First-principles data

crystal, symmetry, case, functional, remark, result
interstitial H in the subsurface of Al-terminated RuAl(100), -, "1.4 H nm⁻², minimum-energy subsurface site no deeper than 2.15 Å", BEEF-vdW on rescaled rev-vdW-DF2 geometries, "the same calculation in rev-vdW-DF2 missed its lab check on pure metals; has an imaginary mode, so a lower structure may lie near", "absorption energy (H taken from gaseous ½ H2, negative if exothermic) 0.67 eV; energy relative to H on the surface 0.90 eV"
amorphous 2:1:3 indium-gallium-zinc oxide, -, "O atom (bonded to 1 In, 1 Ga and 2 Zn; 2.99 Å from the defect) at interstitial H (charge -1; as H on metal; nearest metals Zn at 1.6 Å, Zn at 1.9 Å, Zn at 2.8 Å, Zn at 3.0 Å and In at 3.1 Å)", HSE06 on r2SCAN geometries, such values missed their lab check; a learned potential made the glass; the structure isn't a minimum in HSE06; usually not the lowest form at this charge, quadrupole coupling C_Q of ¹⁷O -3.93 MHz
single Ir adatom on Ir(111) with C preadsorbed at 3.9 × 10¹⁴ atoms/cm², -, 1.03 nm² surface supercell, RPBE//rev-vdW-DF2, the same calculation in rev-vdW-DF2 missed its lab check on clean surfaces; the search may have missed a lower arrangement of the layer, formation energy (against Ir(s)) 1.53 eV; change in adsorption energy from the clean surface (positive if weaker) -0.19 eV
pristine Ru(0001), -, "C atom (in C8H10O2Ru; bonded to 2 H, C and Ru; one of 2 alike) of the adsorbed product of the step Ru(dmbd)(CO)3 → Ru(dmbd)(CO)2* + CO* (dmbd = 2,3-dimethylbutadiene), surface coverage 0.99 nm⁻²", PBEsol ΔSCF on r2SCAN+rVV10 geometries, "not checked against measurements; the product may have lower forms; a charge-transfer final state, so the main line may lie higher", "core-level C 1s binding-energy shift (relative to C bonded to 2 H, C and Ru in gaseous Ru(dmbd)(CO)3, after adding the adsorbate-free surface's work function) -1.07 eV"
"substrate-free Hf0.5Zr0.5O2 film with a thickness of 8 cation layers, cut parallel to the (110) plane of the polar Pca21 crystal", -, "P ∥ c, alternating Hf/Zr planes, 3 HCl(ads)/37 Å² on each face", one-shot HSE06 on r2SCAN+rVV10 orbitals and geometries, not checked against measurements; sensitive to the arrangement of H; the k-mesh can miss a band edge, ionisation energy (mean of both faces) 8.84 eV; electron affinity (mean of both faces) 3.62 eV; calculated band gap (counting any surface states) 5.22 eV
InGaZnO4 with an amorphous structure, -, "O atom (bonded to 1 In, 1 Ga and 1 Zn at 1.86 to 2.16 Å), quenched sample no. 7, free of defects", DFT-r2SCAN, "such values missed their lab check; a learned potential made the glass; the sign means little, as η is near 1", quadrupole coupling C_Q of ¹⁷O -4.27 MHz; field-gradient asymmetry η 0.96
layer of adsorbed acetylacetonate ligands on the Al/Sc-terminated Al3Sc(111) surface, -, "1.16 nm² cell, acac: acetylacetonate", RPBE//rev-vdW-DF2, not checked against measurements; the surface itself rearranges, "mean formation energy per adsorbate (3.4 per nm², against CH4(g), H2O(g) and H2(g)) 5.85 eV"
wurtzite Al0.67Sc0.33N with Zn on 18.8% of the cation sites and compensating vacancies on 6.25% of the N sites, -, "stress-free, one quasi-random Al23Sc16Zn9N45 cell, lowest unconstrained path found for polarization reversal in 48 formula units", HSE06 on r2SCAN+rVV10 geometries, not checked against measurements, switching barrier 31.2 meV per formula unit
conversion of adsorbed TiNBr3 and adsorbed hydrogen into adsorbed TiNBr2 and adsorbed HBr on N/Ti-terminated TiN(100), -, -, harmonic transition-state theory on optB88-vdW//rev-vdW-DF2, "the same calculation in rev-vdW-DF2 missed its lab check on barriers; freeing the products takes more than this barrier; only an estimate, as no saddle converged; a reactant or product has no intact minimum", "log10 of the forward rate constant in s⁻¹ (200 °C, per site at unit coverages) -2.4; log10 of the forward rate constant in s⁻¹ (300 °C, per site at unit coverages) 0.4; log10 of the forward rate constant in s⁻¹ (400 °C, per site at unit coverages) 2.3"
SiC, F-43m, "intrinsic stacking fault on (111), 3% compressive strain normal to the plane, including the work done against the constant normal stress", PBEsol on r2SCAN geometries, not checked against measurements, fault energy 24.5 mJ/m²
gaseous CoBr, -, name: cobalt monobromide, ωB97M-V//ωB97X-D3(BJ), -, ground-state spin multiplicity 3
free-standing rutile (P42/mnm) GeO2(101) slab with 3 cation layers, -, clean surface, one-shot HSE06 on r2SCAN+rVV10 orbitals and geometries, not checked against measurements; it may have no barrier to the lower form; only metastable; the k-mesh can miss a band edge, ionisation energy (mean of both faces) 8.57 eV; electron affinity (mean of both faces) 4.96 eV; calculated band gap (counting any surface states) 3.61 eV
dissociation of adsorbed SiHCl into adsorbed SiH and Cl on Co(0001), -, -, optB88-vdW//rev-vdW-DF2, not checked against measurements, reaction energy (each species adsorbed separately) -0.52 eV
bixbyite Sc2O3, -, carbon interstitial (C_i), r2SCAN with HSE06 band edges, a lower state may be missing; an unsure finite-size correction; the host's gap may be too narrow, transition level above valence band (+4/+2) 2.45 eV; transition level below conduction band (+4/+2) 3.24 eV
the gas-phase dissociative electron attachment e⁻ + SnCl3(NC4H8) → SnCl2(NC4H8)⁻ + Cl, -, ligand: pyrrolidino, PBE0-D3(BJ)//ωB97X-D3(BJ), not checked against measurements, thermochemical threshold energy at 0 K 0.21 eV
a-SiO2 (4.1 OH/nm²), -, "reaction O-H* + AlMe2(OiPr) → O-AlMe2* + iPrOH (AlMe2(OiPr) = isopropoxodimethylaluminium) at a full inhibitor layer of bis(dimethylamino)dimethylsilane (bound by SiMe2(NMe2)2 + H* → SiC4H12N* + C2H7N; 2.1 per nm²), less one molecule per cell,, 1.45 nm² surface unit cell", r2SCAN+rVV10, not checked against measurements; one patch of a glass that a learned potential made; the reference layer relaxed to a lower form; the slab has a lower form, transition-state energy (relative to the separated reactants) -0.80 eV; activation barrier (from the adsorbed state) 0.82 eV; reaction energy (from the separated reactants to the adsorbed products) -1.69 eV; reaction energy (from the separated reactants to the separated products) -0.27 eV